Calculated properties

crystal, symmetry, case, method, remark, surface energy [J m-2], expt.
cubic AgIrLu2 (110), Fm-3m, -, r2SCAN+rVV10, -, 1.5, -
TaSi15B8P8, C2, (11-1) surface, r2SCAN meta-GGA, may be polar, 1.6, -
tetragonal Cu3Pd4Sb (111), P4/mmm, -, r2SCAN+rVV10, -, 1.7, -
tetragonal Ag3Ga2InSe6 (106), I-4, -, r2SCAN+rVV10, -, 0.5, -
post-perovskite ferric oxide (001), -, -, r2SCAN+U+rVV10, -, 1.3, Fe2O3 (R-3c): mean surface energy = 1.35 J/m² (300 K)
rhombohedral Br6Rb3Sn (10-14), R-3, -, r2SCAN meta-GGA, -, 0.1, -
Ba8Cu8O19, P1, (001) surface, r2SCAN meta-GGA, -, 0.8, -
MgAgSb, I-4c2, (310) surface, r2SCAN meta-GGA, -, 0.6, -
Sr3Ag2, R-3, (10-11) surface, r2SCAN meta-GGA, -, 0.5, -
Nb7Ru6B8, P6/m, (10-11) surface, r2SCAN meta-GGA, -, 3.3, -
filled skutterudite As12PrRu4 (301), -, -, r2SCAN meta-GGA, -, 1.3, -
monoclinic Ca2Mn3O8 (31-1), C2/m, -, r2SCAN meta-GGA, -, 1.0, -
cubic As12NaRh4 (100), Im-3, -, GGA-PBEsol, -, 1.0, -
ScNiZn, Pnma, "(101) surface, no spin", r2SCAN+rVV10, -, 1.8, -
Zr5Sb3S, P63/mcm, (11-22) surface, r2SCAN+rVV10, -, 1.3, -
tetragonal AlB2Ir5Sc2 (211), P4/mbm, -, r2SCAN meta-GGA, -, 2.5, -
tetragonal As2LaNi2 (101), P4/nmm, no spin, r2SCAN meta-GGA, -, 1.1, -
3C-SiC, F-43m, (110) surface, r2SCAN meta-GGA, -, 3.2, "SiC (hexagonal, P63mc): mean surface energy = 3 J/m²"
Nb3Pd, Pm-3n, (310) surface, r2SCAN meta-GGA, -, 2.5, -
orthorhombic As3Ni5Sr (001), Cmcm, no spin, r2SCAN meta-GGA, -, 1.3, -
monoclinic Ag5Ba2LaSe6 (100), C2/m, -, r2SCAN+rVV10, -, 0.7, -
tetragonal Be2GaRu2 (001), I4/mmm, -, r2SCAN meta-GGA, -, 1.5, -
Ti4VAl2CN2, R3m, (10-11) surface, r2SCAN meta-GGA, -, 2.2, -
cubic Co6InSc12 (211), Im-3, -, r2SCAN meta-GGA, -, 1.6, -
monoclinic CaNbO4 (100), P2_1/c, -, r2SCAN meta-GGA, perhaps lowered by a distortion, 1.2, -
hexagonal AgBa3N (10-11), P6_3/mmc, -, r2SCAN meta-GGA, -, 0.3, -
monoclinic Mg7S24SnZn16 (010), Pm, -, r2SCAN meta-GGA, -, 0.4, -
defect chalcopyrite HgIn2Te4 (102), I-4, -, r2SCAN+rVV10, -, 0.5, -
triclinic Ga3Mg3N5 (101), P-1, -, r2SCAN meta-GGA, perhaps lowered by a distortion, 1.3, -
triclinic Cu8MoS12Sn3 (001), P1, -, r2SCAN meta-GGA, -, 0.2, -
orthorhombic PRhZr (112), Pnma, -, r2SCAN meta-GGA, -, 2.0, -
Zr4Rh2N, Fd-3m, (111) surface, r2SCAN meta-GGA, -, 2.0, -